DFT results

According to r2SCAN, an Re atom dissolved interstitially in amorphous W₃₆Si₁₄N₅₀ (inserted into the largest voids, then relaxed, average over sites) (remark: a learned potential made the glass) has a Q_B(Re) at the TS of the lowest-E_a hop of 0.64 e, a V_Bader(Re) at the lowest-barrier saddle point of 17.4 Å³, a local moment on the Re atom at the top of the lowest migration barrier of 0.1 μB and a nearest-neighbor distance of Re at the saddle point of the lowest-barrier hop of 1.99 Å.

According to r2SCAN, vacancy-assisted rhenium migration in RuTi (space group Pm3̄m, no. 221) (substituting for Ti, as a complex with a vacant Ti site) has a QTAIM charge of Re in the ground-state configuration of -0.02 e, a μ(Re) in the lowest-energy state of 0 μB, a relaxation volume Ω_rel of the lowest-energy state of -7.1 Å³, a shortest Re–Ru interatomic distance in the most stable configuration of 2.59 Å and a shortest Re–Ti interatomic distance in the most stable configuration of 3.05 Å.

At the r2SCAN level, migration of the rhenium interstitial in ZrSi₂ (space group Cmcm, no. 63) (cell edges c, a, b in order of increasing length) shows a QTAIM charge of Re in the ground-state configuration of -1.79 e, a μ(Re) in the lowest-energy state of 0 μB, a relaxation volume Ω_rel of the lowest-energy state of 21.3 Å³, a shortest Re–Si interatomic distance in the most stable configuration of 2.32 Å and a shortest Re–Zr interatomic distance in the most stable configuration of 2.92 Å.